DFT results

Compound, Symmetry, System, Method, Remark, Ionization potential [eV]
tetragonal Ca₃SnSe₄, "P4/mmm, #123", "(110) face, 14.7 Å thick film", LDA, -, 4.2
rhombohedral CaHgBr₂, "R3̄m, #166", "(112̄0) face, 4.1 Å thick film", r²SCAN, -, 5.8
monoclinic AuAsTe, "C2/m, #12", "(100) face, 5.7 Å thick film", r²SCAN, -, 4.9
tetragonal Y₃PSb₂, "I4/mmm, #139", "(100) face, 4.2 Å thick film", HSE, -, 4.4
rhombohedral calcium hafnate, "R3̄, #148", "(112̄0) face, 5.5 Å thick film", AM05, -, 5.6
CdHg4Se2Te3, R3m, "(11-20) surface, 9.0 Å film", r²SCAN, "doubtful: the cells may differ in a second way, such as a distortion that only some of them made, so their differences needn't come from the stated change", 5.4
PbSbO₂I, -, "slab cut parallel to the (110) plane, thickness ≈ 11 Å, indices referred to the ordered cell, Br substituted for the outermost I", LDA, -, 6.1
monoclinic Sn₃GeSSe₇, "Cm, #8", "2D sheet, layer number N = 1", PBEsol+D3(BJ), doubtful, 5.8
Hf3SnS8, P2/m, "sheet, 2 layers", r2SCAN+rVV10, -, 6.9
monoclinic In₃P₂As, "C2, #5", "(100) face, 12.6 Å thick film", GGA-PBEsol, -, 5.0
MnS2, -, sheet, r2SCAN+rVV10, -, 6.0
orthorhombic Mg₃S₂Se, "Immm, #71", "(100) face, 9.3 Å thick film", HSE, -, 5.5